formula, symmetry, system, functional, remark, result
Li3AcAsP, No. 12, -, HISS, -, bulk elastic modulus 55 GPa
cesium tetrachloroplatinate(II) (Cs2PtCl4), No. 123, "neutral vacant Cs site (VCs), supercell of 28 atoms", WC, -, calculated largest gap near E_F 2.147 eV; calculated HOMO-LUMO gap 0.000 eV
NbW, P4/nmm, "(001) surface, 19.4 Å film", hybrid DFT (HSE06), doubtful: it includes the strain energy of another functional's geometry, surface formation energy 3.12 J m⁻²
Li-Hf-Rh-Pb compound LiHfRhPb, No. 216, -, hybrid DFT (HSE06), -, cell volume per atom 16.9 Å³/atom
ordered InSn0.5Si0.5O3, No. 157, -, MACE-MPA-0 (machine-learned potential), -, cell volume per atom 16.4 Å³/atom
hafnium niobium nitride HfNbN2, No. 187, -, hybrid DFT (HSE06), -, DOS within ~0.4 eV of E_F 0.231 states/eV per atom
calcium europium iron silicide CaEuFe4Si4, No. 65, -, DFT-PBEsol, -, heat of formation -0.55 eV per atom
potassium zinc phosphide KZnP, -, "(11-20)-oriented film, around 8 angstroms thick, outermost potassium swapped out for cesium", N12, -, ionisation energy 2.76 eV